First-principles data

single Bi adatom on uncoated GaN(10-10) / r2SCAN+rVV10 / distance to the nearest N atom (at its lowest site) 2.28 Å / height above the clean surface's outermost atom (at its lowest site) 2.00 Å / Bader charge (at its lowest site) 0.33 e / magnitude of its Hirshfeld spin moment (at its lowest site) 0.85 μB